First-principles data

compound & space group & system & method & substitution energy E$_{sub}$ [eV] \\
\hline
cubic ordered ZnTe$_{0.25}$Se$_{0.75}$ & P-43m, cubic & indium dopant on a zinc site, 1 in 16 & MACE-MPA-0+D3(BJ) (machine-learned potential) & 0.63 \\